Computed values

compound; space group; system; method; result
ordered Ga₀.₆Al₀.₄As₀.₈Sb₀.₂; Cm, #8; -; PBEsol; "lattice parameter a 7.065 angstrom; b-axis length 4.082 angstrom; unit-cell parameter c 16.86 angstrom"
Si₂CGe; P4̄m2, #115; Al replacing Si (next to 4 C), 25% Al; r2SCAN; "lattice parameter a 3.418 angstrom; unit-cell parameter c 10.49 angstrom; average distance from the dopant site to its 4 nearest neighbors 2.057 angstrom; volumetric strain based on volume per atom 1.585 %"
ordered W₀.₅Mo₀.₅S₁.₅Te₀.₅; P3m1, #156; Br replacing S (site 2 of 3), under +3% of biaxial strain in the (0001) plane (on the ordered crystal's own axes), 1 in 12; PBE+D3(BJ); "lattice parameter a 3.327 angstrom; unit-cell parameter c 12.44 angstrom; average distance from the dopant site to its 3 nearest neighbors 2.652 angstrom; volumetric strain based on volume per atom 0.376 %"
ordered Mg₀.₄Hg₀.₂Zn₀.₄Te; R3m, #160; -; PBE; "lattice parameter a 4.529 angstrom; unit-cell parameter c 55.62 angstrom; calculated density 5.133 g/cm³; mean nearest-neighbour distance 2.749 angstrom; shortest interatomic distance d_min 2.680 angstrom"
chalcopyrite CuGaSe₂; -; Zn replacing Cu, under +0.75% of biaxial strain in the (001) plane, 1 in 8; LDA; "lattice parameter a 5.565 angstrom; unit-cell parameter c 11.02 angstrom; average distance from the dopant site to its 4 nearest neighbors 2.430 angstrom; volumetric strain based on volume per atom 1.444 %"
GeSi₁₁; Pmm2, #25; As replacing Si (site 2 of 7), 1 in 22; r2SCAN; "lattice parameter a 3.863 angstrom; b-axis length 11.65 angstrom; unit-cell parameter c 5.418 angstrom; average distance from the dopant site to its 4 nearest neighbors 2.434 angstrom; volumetric strain based on volume per atom 0.071 %"
TiMoN2; P-3m1; -; PBEsol; "lattice parameter a 2.833 angstrom; unit-cell parameter c 5.531 angstrom; calculated density 7.422 g/cm³; mean nearest-neighbour distance 2.128 angstrom; shortest interatomic distance d_min 2.114 angstrom"
MnS; R3̄m, #166; -; PBE; "lattice parameter a 3.640 angstrom; unit-cell parameter c 8.825 angstrom"